Simulation summary

## UPdGa (P31m), neutral U vacancy, 27-atom cell, from the pure elements
PBEsol results
formation energy: 1.51 eV

## BaPtPd₂ (C2/m), neutral nitrogen at an interstitial site (Nᵢ), 36-atom cell, from the pure elements
r²SCAN+rVV10 results
remark: doubtful: it includes the strain energy of another functional's geometry
formation energy: 1.10 eV

## Sc₂IrO₆ (P4₂/mnm), neutral scandium-on-iridium antisite (Sc_{Ir}), 36-atom cell, from the pure elements
SevenNet-l3i5 (machine-learned potential) results
formation energy: -3.74 eV

## Sc₃AsTe₃ (P2₁/m), neutral arsenic vacancy (V_{As}), 28-atom cell, from the pure elements
vdW-DF2 results
remark: doubtful: it includes the strain energy of another functional's geometry
formation energy: 3.65 eV

## Ag₇Cu (P1̄), neutral silver vacancy (V_{Ag}) (site 4 of 4), 24-atom cell, Cu-rich
r2SCAN results
formation energy: 0.90 eV

## In₅Al (Cmmm), neutral hydrogen at an interstitial site (Hᵢ), 36-atom cell, In-rich
r2SCAN results
remark: doubtful: the cells may differ in a second way, such as a distortion that only some of them made, so their differences needn't come from the stated change
formation energy: 0.17 eV

## Ca6ZnAl (C2/m), neutral Ca vacancy (12-fold site), 32-atom cell, from the pure elements
HSE06 results
remark: doubtful: it includes the strain energy of another functional's geometry
formation energy: 1.08 eV

## Zr2AuC (P63/mmc), neutral Zr vacancy, 32-atom cell, from the pure elements
HSE06 results
remark: doubtful: it includes the strain energy of another functional's geometry
formation energy: 4.51 eV

## CaPt₄Au₈ (C2/m), neutral interstitial gold (Auᵢ), 26-atom cell, from the pure elements
rev-vdW-DF2 results
remark: doubtful: it includes the strain energy of another functional's geometry
formation energy: 1.45 eV

## Y₄Rh₃Pt (P4/mmm), neutral rhodium vacancy (V_{Rh}) (site 1 of 3), 32-atom cell, from the pure elements
HSE06 results
remark: doubtful: it includes the strain energy of another functional's geometry
formation energy: 2.07 eV

## Sc₄CoZnGa₂ (R3̄m), neutral cobalt-on-zinc antisite (Co_{Zn}), 32-atom cell, from the pure elements
vdW-DF-cx results
remark: doubtful: it includes the strain energy of another functional's geometry
formation energy: 0.63 eV

## Y₂SiSe (P4/mmm), neutral yttrium vacancy (V_{Y}) (next to 4 Se and 2 Si), 32-atom cell, from the pure elements
r2SCAN results
formation energy: 4.18 eV

## CoAl₅ (P3m1), neutral nitrogen at an interstitial site (Nᵢ), 48-atom cell, Co-rich
SevenNet-l3i5 (machine-learned potential) results
formation energy: -0.89 eV

## La3Au8Al3 (P-1), neutral Au vacancy (site 1 of 4), 28-atom cell, from the pure elements
WC results
remark: doubtful: it includes the strain energy of another functional's geometry
formation energy: 1.34 eV

## Ti₆PtGe₂ (P6̄2m), neutral platinum-on-titanium antisite (Pt_{Ti}) (6-fold site), 27-atom cell, from the pure elements
HSE06 results
remark: doubtful: it includes the strain energy of another functional's geometry
formation energy: -0.45 eV

## RhPt₂Zn (I4/mmm), neutral platinum vacancy (V_{Pt}), 32-atom cell, from the pure elements
r2SCAN results
formation energy: 1.71 eV

## Cs₂Li₂ThSe₄ (C2/m), neutral selenium vacancy (V_{Se}) (4-fold site), 27-atom cell, from the pure elements
PBEsol results
formation energy: 4.42 eV

## Rb₂AgCrCl₆ (Fm3̄m), neutral silver-on-chromium antisite (Ag_{Cr}), 40-atom cell, from the pure elements
r²SCAN+rVV10 results
remark: doubtful
formation energy: 3.99 eV

## Y4As3Sb (Cmmm), neutral As vacancy (site 1 of 2), 32-atom cell, from the pure elements
PET-OMAD-S (machine-learned potential) results
formation energy: 3.63 eV

## ZnGa5O8 (I-4m2), neutral Ga vacancy (4-fold site), 28-atom cell, from the pure elements
HSE06 results
remark: doubtful: it includes the strain energy of another functional's geometry
formation energy: 1.62 eV

## Y₆NiIn₂ (P6̄2m), neutral interstitial yttrium (Yᵢ), 27-atom cell, from the pure elements
MACE-MPA-0 (machine-learned potential) results
formation energy: 1.85 eV

## Mo2Zn9Al3 (P-3m1), neutral Zn-on-Mo antisite, 42-atom cell, from the pure elements
r2SCAN results
formation energy: 2.40 eV

## Zr2NiAl8 (P4/mmm), neutral Al vacancy (site 2 of 3), 33-atom cell, from the pure elements
r²SCAN+SOC results
formation energy: 1.30 eV

## InGa₆P₂As₅ (Imm2), neutral arsenic vacancy (V_{As}) (site 1 of 5), 28-atom cell, from the pure elements
r²SCAN+D3(BJ)-ATM results
formation energy: 2.86 eV